Simulation summary

formula, space group, system, functional, remark, "binding energy to the dislocation (positive if they attract, charge +1) [eV]", "binding energy to the dislocation (positive if they attract, charge 0) [eV]", "binding energy to the dislocation (positive if they attract, charge -1) [eV]"
silicon, Fd-3m, "Cu_i at the Lomer dislocation, Burgers vector 1/2⟨110⟩, line along ⟨110⟩, glide plane (001), core structure: 5/7 ring, one defect per 15.4 Å of line", HSE06 on r²SCAN geometries, the same calculation in r2SCAN missed its lab check; the crystal between the cell's cores is strongly sheared, 0.22, 0.54, 0.88